Simulation summary

r²SCAN gives cubic KB6 (potassium hexaboride) (space group Pm-3m, #221) a net magnetization of 0.0 μ_B/atom.

r²SCAN predicts that tetragonal Ir8Ta2Si (space group P4/mmm, #123) has a crystal density of 19.63 g/cc, a cohesive energy of 7.74 eV/atom and an electronic DOS g(EF) of 0.511 per eV per atom.

r²SCAN predicts that hexagonal Zr2LuAs3 (space group P63/mmc, #194) has a formation energy per atom of -1.4 eV/atom.

r²SCAN predicts that Sr5Nb2O10 (space group C2) has a crystal density of 5.19 g/cc, a decomposition energy (negative if stable) of 30 meV atom⁻¹ and a cohesive energy of 6.09 eV/atom.

r²SCAN+rVV10 predicts that orthorhombic Li2CsSb (space group Pmmn, #59) has a formation energy per atom of -0.7 eV/atom.

r²SCAN predicts that rhombohedral Sn15In16TeO56 (space group R-3m, #166) has a volume of 12 Å³/atom.

r²SCAN gives the neutral point defect Vac_Fe in orthorhombic PtNiFe (space group Cmmm, #65) a net magnetic moment of the vacancy supercell relative to the pristine supercell of -3 μB.

the study of adsorption in HSE06 (starting from r²SCAN+rVV10's structures) gives the (010) monoclinic Al2HgS4 surface (space group Pc, #7) an E_ads of CO (HSE06) of -0.57 eV.